Computed values

DFT-r2SCAN predicts that an unsupported 0.96-nm-thick nanosheet with (100) faces, made of iridium (Fm-3m) (5 ML thick) has a g(EF), electronic density of states per atom at the Fermi level of 0.884 states/(eV atom).
LDA on PBEsol geometries gives randomly distributed Si_Mo substitutional defects in trimolybdenum silicide (Pm-3n) (Mo-site fraction 8%, overall site fraction 6.2/100) a g(EF), electronic density of states per atom at the Fermi level of 0.53 states/(eV atom).
DFT-r2SCAN predicts that a free-standing 0.44 nm thick (100) film of CoSi (P213) (8 atomic layers, both faces Co/Si-terminated and cut 0.87 Å above the next Co/Si layer) (remark: the relaxation wasn't fully converged; magnetic here, unlike the bulk, perhaps spuriously; functionals differ widely on its moments) has a g(EF), electronic density of states per atom at the Fermi level of 0.387 states/(eV atom).
PBEsol on rescaled r2SCAN geometries predicts that a freestanding [0001]-oriented nanowire, 0.79 nm in diameter, of palladium silicide (P-62m) (12 atoms per unit cell, composition Pd8Si4) has a g(EF), electronic density of states per atom at the Fermi level of 0.435 states/(eV atom).
DFT-r2SCAN predicts that a free-standing 0.43 nm diameter [2-1-10] nanowire of WC (P-6m2) (4 atoms per repeat, as W2C2) (remark: partly reconstructed from the ideal cut; another spin state competes) has a g(EF), electronic density of states per atom at the Fermi level of 0.500 states/(eV atom).
LDA on PBEsol geometries predicts that non-crystalline Ti54C36N10 (melt-quench model) (remark: some light atoms bonded to each other; a learned potential made the glass) has a total DOS per atom at the Fermi energy of 0.49 states/(eV atom).
r2SCAN on PBEsol geometries gives randomly located aluminum vacancy defects (V_Al) in Os2Al3 (I4/mmm) (Al-site fraction 10%, overall site fraction 6.0/100) a g(EF), electronic density of states per atom at the Fermi level of 0.46 states/(eV atom).
r2SCAN on PBEsol geometries predicts that H atoms randomly occupying interstitial sites in scandium trialuminide (Pm-3m) (5.8 defects/100 lattice sites, MLIP-chosen starting site) (remark: the interstitials may not be on their most stable site) has a g(EF), electronic density of states per atom at the Fermi level of 0.30 states/(eV atom).
DFT-r2SCAN predicts that an unsupported 0.71-nm-thick nanosheet with (100) faces, made of cobalt disilicide (Fm-3m) (thickness 5 atomic layers, two Si-terminated surfaces, plus an ordered top-side O adlayer, areal density 7.1 at./nm²) has a N(EF) per atom of the conductor of 0.414 states/(eV atom).
r2SCAN on PBEsol geometries predicts that randomly located silicon vacancy defects (V_Si) in titanium monosilicide (Pnma) (Si-site fraction 6%, overall site fraction 3.1/100) has a g(EF), electronic density of states per atom at the Fermi level of 0.52 states/(eV atom).
DFT-PBEsol gives randomly distributed Si_Nb substitutional defects in niobium disilicide (P6222) (Nb-site fraction 10%, overall site fraction 3.2/100) (remark: many defects may have changed form on relaxing) a g(EF), electronic density of states per atom at the Fermi level of 0.34 states/(eV atom).
DFT-r2SCAN predicts that a freestanding [10-10]-oriented nanowire, 0.55 nm in diameter, of osmium (P63/mmc) (8 atoms in one repeat length) (remark: magnetic here, unlike the bulk, perhaps spuriously; functionals differ widely on its moments; its moments gain little, and may vanish with more k-points; a lower magnetic state may have been missed) has a g(EF), electronic density of states per atom at the Fermi level of 0.898 states/(eV atom).
LDA on PBEsol geometries predicts that non-crystalline Ru80P20 (melt-quench model) (remark: a learned potential made the glass) has a total DOS per atom at the Fermi energy of 0.88 states/(eV atom).
r2SCAN on PBEsol geometries gives randomly placed Si vacancies in WSi2 (I4/mmm) (12.2 per 100 lattice sites, or 18% of the Si sites) (remark: a cell changed shape, which a film might not allow) a g(EF), electronic density of states per atom at the Fermi level of 0.43 states/(eV atom).
r2SCAN on PBEsol geometries gives randomly placed Si atoms on Ni sites in NiSi (Pnma) (12.0 per 100 lattice sites, or 24% of the Ni sites) (remark: many defects may have changed form on relaxing; a cell changed shape, which a film might not allow) a g(EF), electronic density of states per atom at the Fermi level of 0.33 states/(eV atom).
r2SCAN on PBEsol geometries predicts that randomly distributed Al_Ni substitutional defects in nickel monoaluminide (Pm-3m) (Ni-site fraction 12%, overall site fraction 6.1/100) has a g(EF), electronic density of states per atom at the Fermi level of 0.31 states/(eV atom).